Within HSE06, As on Si's site next to interstitial N in 4H-SiC (P63mc) (4H polytype, charge +1, spin 1/2, on the quasi-cubic site of Si, about C1 symmetry, nucleus: C with 1 N at 1.35 Å, 1 Si at 1.80 Å and 1 As at 1.84 Å, with the most spin) is found to have an A(¹³C) principal value (smallest in magnitude) of 8.90 MHz, a middle principal component of the carbon-13 HFC tensor (ordered by magnitude) of 11.6 MHz, a largest-magnitude principal value of the ¹³C hyperfine tensor of 208 MHz and a part of the ¹³C hyperfine constant a_iso due to core-electron spin polarization of -77.3 MHz.